VFeIrAl (F-43m)
functional: r2SCAN
Im ε_inter at ħω = 3 eV: 21
Im ε_inter at ħω = 5 eV: 10

Sc3ZrC2Se2 (P3m1)
functional: r2SCAN
elastic stiffness constant C11: 257 GPa
elastic stiffness constant C12: 69.6 GPa
elastic stiffness constant C13: 68.3 GPa
elastic stiffness constant C33: 262 GPa
elastic stiffness constant C44: 96.6 GPa
elastic stiffness constant C14: -2.8 GPa

Y2IrAl4Ge2 (No. 139)
functional: r2SCAN
number of 4d electrons per yttrium atom in filled states: 2.2
yttrium 4d band centre (filled states only, Fermi level at zero): -2.63 eV
number of 5d electrons per iridium atom in filled states: 8.2
iridium 5d band centre (filled states only, Fermi level at zero): -3.99 eV
number of 3p electrons per aluminum atom in filled states: 2.0
aluminum 3p band centre (filled states only, Fermi level at zero): -4.34 eV

Ba5SiSb2 (No. 62)
functional: r²SCAN+rVV10
Pugh's ductility index (B/G): 1.61
v_l: 3.15 km/s
transverse sound velocity: 1.84 km/s
Debye sound velocity v_D: 2.04 km/s
Debye temperature θ_D: 177 K
κ_min: 0.32 W/m·K

V3Cr2 (No. 139)
functional: r2SCAN
number of 3d electrons per vanadium atom in filled states: 3.9
vanadium 3d band centre (filled states only, Fermi level at zero): -1.52 eV
number of 3d electrons per chromium atom in filled states: 5.2
chromium 3d band centre (filled states only, Fermi level at zero): -1.61 eV

Eu(BH4)2 (Fdd2)
functional: r²SCAN shifted to the HSE06 gap
n (E ∥ a, λ = 589 nm): 1.70
n_b(589 nm): 1.72
n (E ∥ c, λ = 589 nm): 1.74

Li2Sm2Ge3 (Cmcm)
functional: r2SCAN
E_f: -0.79 eV per atom

TlCu(SeO4)2 (No. 148)
functional: r2SCAN
electron density-of-states effective mass: 9.1 m_e
conduction band effective density of states N_c at 300 K: 6.9e+20 cm⁻³
energy separation to the next conduction band of the same spin: 0.07 eV
spin splitting between the conduction band edges: 3.13 eV
effective hole mass: 3.1 m_e
hole DOS effective mass: 7.5 m_e

K5Tl(CO3)Se3 (No. 2)
functional: r2SCAN
energy spacing of the two uppermost valence bands: 0.04 eV

La2PdPt3Ge4 (No. 115)
functional: r2SCAN
number of 5d electrons per platinum atom in filled states: 8.9
platinum 5d band centre (filled states only, Fermi level at zero): -3.97 eV
number of 4s electrons per germanium atom in filled states: 1.4
germanium 4s band centre (filled states only, Fermi level at zero): -9.12 eV
number of 4p electrons per germanium atom in filled states: 2.8
germanium 4p band centre (filled states only, Fermi level at zero): -3.61 eV

La4FeZn (No. 15)
functional: r2SCAN
elastic stiffness constant C46: 0.9 GPa

L12 MnNi3 (No. 221)
functional: r2SCAN
elastic stiffness constant C11: 265 GPa
elastic stiffness constant C12: 153 GPa
elastic stiffness constant C44: 148 GPa

La2ThPN5 (I4/mcm)
functional: r2SCAN
E_f: -1.52 eV per atom

Ni8Ge (No. 139)
functional: r2SCAN
bulk elastic modulus: 211 GPa

Tutton salt Cs2Mn(SeO4)2·6H2O
functional: r²SCAN+U
Mn quadrupolar coupling constant C_Q (absolute value): 19.1 MHz
highest Mn NQR frequency: 5.44 MHz
V_zz at the Se nucleus: -1.40 ×10²¹ V/m²
electric field gradient asymmetry η at the selenium nucleus: 0.82

YbNi4Au (No. 216)
functional: r2SCAN
free-carrier plasma energy without interband screening: 3.13 eV
ħω of the lowest plasmon: 9.73 eV
negative of the ratio of the real to the imaginary part of the permittivity at 633 nm: 0.43
opaque-surface solar absorptance α_sol: 36 %
light transmittance τ_v of a 10 nm layer: 22 %
average interband contribution to Im(ε) in the 800–2500 nm range: 47